First-principles data

According to PET-MAD-S 1.6 (machine-learned potential), KNa2YBr5Cl (P1) has a polycrystalline transverse sound velocity of 1.390 km/s and a Debye temperature derived from elastic moduli of 145.8 K. At the PET-OMat-S (machine-learned potential) level, Ni5PdFe2 (I4/mmm) shows a polycrystalline transverse sound velocity of 3.125 km/s and a Debye temperature derived from elastic moduli of 456.3 K. At the Stillinger-Weber (force field) level, Cd2Hg2SSe3 (Amm2) shows a polycrystalline transverse sound velocity of 1.959 km/s and a Debye temperature derived from elastic moduli of 216.7 K. At the MACE-MPA-0 (machine-learned potential) level, Mg2Cd2S2TeSe (Pm) shows a polycrystalline transverse sound velocity of 1.959 km/s and a Debye temperature derived from elastic moduli of 214.8 K. At the MACE-MPA-0 (machine-learned potential) level, NaSi5Ge (Cmc21) (remark: doubtful: it relaxed to a cell whose proportions differ from the given one's by over 8%) shows a polycrystalline transverse sound velocity of 3.363 km/s and a Debye temperature derived from elastic moduli of 412.3 K. At the PET-OMat-S (machine-learned potential) level, Zr5Te2S2 (C2/m) shows a polycrystalline transverse sound velocity of 2.488 km/s and a Debye temperature derived from elastic moduli of 291.2 K. At the PET-OMAD-S (machine-learned potential) level, HfZrV2C3N (P2/m) shows a polycrystalline transverse sound velocity of 4.565 km/s and a Debye temperature derived from elastic moduli of 690.3 K. At the MACE-MPA-0 (machine-learned potential) level, CoPdPt2Cu10 (Pm) shows a polycrystalline transverse sound velocity of 2.344 km/s and a Debye temperature derived from elastic moduli of 333.2 K. According to GGA-PBEsol, Hf2N2Se (Immm) has a polycrystalline transverse sound velocity of 2.643 km/s and a Debye temperature derived from elastic moduli of 340.4 K. At the PET-OMat-S (machine-learned potential) level, Mg3Y2Lu2Co2 (P2/m) shows a polycrystalline transverse sound velocity of 2.065 km/s and a Debye temperature derived from elastic moduli of 239.5 K. At the r²SCAN level, YSc3Al4O12 (Pm) shows a polycrystalline transverse sound velocity of 5.293 km/s and a Debye temperature derived from elastic moduli of 826.2 K. According to PET-MAD-S 1.6 (machine-learned potential), Rb4In4PoTe3 (Cm) has a polycrystalline transverse sound velocity of 1.650 km/s and a Debye temperature derived from elastic moduli of 159.4 K. At the r²SCAN level, CsKIn2F6 (R3) shows a polycrystalline transverse sound velocity of 1.416 km/s and a Debye temperature derived from elastic moduli of 176.5 K. At the PET-MAD-S 1.6 (machine-learned potential) level, Si3CN4 (Pm) shows a polycrystalline transverse sound velocity of 5.931 km/s and a Debye temperature derived from elastic moduli of 887.9 K. At the SevenNet-l3i5 (machine-learned potential) level, AgAuCu2In8 (I4/mmm) shows a polycrystalline transverse sound velocity of 1.166 km/s and a Debye temperature derived from elastic moduli of 137.0 K. According to PET-OMAD-S (machine-learned potential), Cd4Pt4Si3Ge (Pm) (remark: doubtful: it relaxed to a cell whose proportions differ from the given one's by over 8%) has a polycrystalline transverse sound velocity of 1.583 km/s and a Debye temperature derived from elastic moduli of 208.6 K. At the PET-OMat-S (machine-learned potential) level, MgCd3Zn2Te2S4 (Cm) shows a polycrystalline transverse sound velocity of 2.029 km/s and a Debye temperature derived from elastic moduli of 226.8 K. According to MACE-MPA-0 (machine-learned potential), InGaAsP (P1) has a polycrystalline transverse sound velocity of 1.815 km/s and a Debye temperature derived from elastic moduli of 204.7 K. At the EAM (force field) level, WPd5Pt3 (Imm2) shows a polycrystalline transverse sound velocity of 1.766 km/s and a Debye temperature derived from elastic moduli of 240.8 K. According to HSE, BaAgHgGa3 (P63/mmc) has a polycrystalline transverse sound velocity of 1.811 km/s and a Debye temperature derived from elastic moduli of 211.5 K. At the r²SCAN level, Sr2InGa3O8 (R-3m) shows a polycrystalline transverse sound velocity of 2.281 km/s and a Debye temperature derived from elastic moduli of 326.0 K. According to PET-OMAD-S+D3(BJ) (machine-learned potential), Si3Ge2C3 (C2) has a polycrystalline transverse sound velocity of 5.134 km/s and a Debye temperature derived from elastic moduli of 720.6 K. According to PET-OMat-S (machine-learned potential), Ba2ZnBiSb (Cmc21) has a polycrystalline transverse sound velocity of 1.588 km/s and a Debye temperature derived from elastic moduli of 156.1 K. At the GGA-PBEsol level, B2 MoW (Pm-3m) shows a polycrystalline transverse sound velocity of 3.077 km/s and a Debye temperature derived from elastic moduli of 410.1 K.